crystal & case & method & remark & thermodynamic charge-state transition energy (0/-1) measured from the valence band top of amorphous Al2O3 [eV] \\
\hline
interstitial-type O defect near the boundary of non-crystalline Al2O3 on non-crystalline SiO2 & in amorphous Al2O3, 2.6 Å from interface 1, coordinated by 1 Al and 1 Si in charge state +1 and by 1 Al and 1 Si in charge state -2 & HISS & one site in one model; a metastable level in HSE06; includes a wider rearrangement of the stack; the defect moves or rebonds away from this site; not converged with the cell's size; its depth differs with its charge; the same calculation in HSE06 missed its lab check & 1.55 \\